According to DFT (r2SCAN), MnFe6Al (space group Cmmm) has a ΔEf of -0.03 eV/atom. According to r2SCAN+U+rVV10, CrVI6 (space group C2/c) has a ΔEf of -0.57 eV/atom. According to DFT (r2SCAN), Na3Er2BiS6 (space group C2/m) has a ΔEf of -1.73 eV/atom. According to r2SCAN+rVV10, C11H14ClNO (space group P-1) has a ΔEf of -0.19 eV/atom. According to r2SCAN+rVV10, FeNb2VSe10 (space group Pm) has a ΔEf of -0.71 eV/atom. At the DFT (r2SCAN) level, Li2ZrSe2S (space group Immm) shows a ΔEf of -1.58 eV/atom. At the DFT (r2SCAN) level, MgIn8Sn2 (space group C2/m) shows a ΔEf of 0.05 eV/atom. At the DFT (r2SCAN) level, Sr2Mg3F10 (space group C2/m) shows a ΔEf of -3.96 eV/atom.